{"formula": "PdMoO4", "sg": "Pc", "xc": "r²SCAN", "theoretical minimum direct energy gap [eV]": 0.77}
{"formula": "HfVF6", "sg": "R-3", "xc": "HSE06", "theoretical minimum direct energy gap [eV]": 4.08}
{"formula": "Sr5As2S2", "sg": "R-3m", "xc": "r²SCAN", "theoretical minimum direct energy gap [eV]": 1.92}
{"formula": "Zn2As2O7", "sg": "C2/m", "xc": "HSE06", "theoretical minimum direct energy gap [eV]": 4.64}
{"formula": "CsFeO2", "sg": "P212121", "xc": "r2SCAN+U", "theoretical minimum direct energy gap [eV]": 3.69}
{"formula": "NiPd2O3", "sg": "Pnma", "xc": "r²SCAN", "theoretical minimum direct energy gap [eV]": 1.24}
{"formula": "MgC2", "sg": "P42/mnm", "xc": "HSE06", "theoretical minimum direct energy gap [eV]": 3.99}
{"formula": "NaTlRhMo2O3(PO4)3", "sg": "P1", "xc": "r2SCAN+U", "theoretical minimum direct energy gap [eV]": 1.04}
{"formula": "Cd9Br16", "sg": "R-3", "xc": "HSE06", "theoretical minimum direct energy gap [eV]": 1.42}
{"formula": "SrY2Te4", "sg": "Pnma", "xc": "HSE06", "theoretical minimum direct energy gap [eV]": 1.45, "bandgap calculated with spin–orbit coupling (SOC) [eV]": 1.24}
{"formula": "Cs3RbAu4", "sg": "Pm-3m", "xc": "HSE06", "theoretical minimum direct energy gap [eV]": 2.11, "bandgap calculated with spin–orbit coupling (SOC) [eV]": 2.07}
{"formula": "Cu2Hg2SiSe5", "sg": "C2", "xc": "r2SCAN+rVV10", "theoretical minimum direct energy gap [eV]": 0.07}